KNbO3 (Pm-3m), +2.4% uniaxial strain along [111], other dimensions held | DFT (LDA) (remark: without LO-TO splitting) | highest Γ-point phonon frequency: 521 cm-1; vs experiment: unstrained KNbO3 (cubic, Pm-3m): highest zone-centre phonon = 826 cm⁻¹ (710 K, LO3 mode, IR reflectance)
Li2PbMgAsPO8 (P3) | DFT (PBEsol) | density: 5.062 g/cc | mean nearest-neighbour distance: 1.781 Å | unit cell dimension a: 5.079 Å | c: 7.038 Å | average nearest-neighbor distance at the 12-coordinate Pb site: 2.852 Å
Mg2Zn2S3Se (P3m1) | DFT (PBEsol) | average volume per atom: 21.6 A^3/atom
Pb5STe4 (I4/mmm), +1.5% biaxial strain in the (001) plane, other dimensions held | PET-OMat-S (machine-learned potential) | energy relative to the unstrained structure: 4.668 meV/atom | ⟨σ_∥⟩ (tension positive): 1.409 GPa
Hf3Ti2N5 (R-3m), -0.8% biaxial strain in the (0001) plane | MACE-MPA-0 (machine-learned potential) | energy relative to the unstrained structure: 2.030 meV/atom | ⟨σ_∥⟩ (tension positive): -3.751 GPa
In4Se3S (P3m1), +2% biaxial strain in the (0001) plane | PBE+D3(BJ) | average volume per atom: 28.9 A^3/atom
Ti2CO2 (I-4m2) | DFT (PBEsol) (remark: without LO-TO splitting) | highest Γ-point phonon frequency: 727 cm-1
BaSrTi2O6 (Fm-3m), +1.2% biaxial strain in the (110) plane | CHGNet 0.3.0 (machine-learned potential) | average volume per atom: 12.9 A^3/atom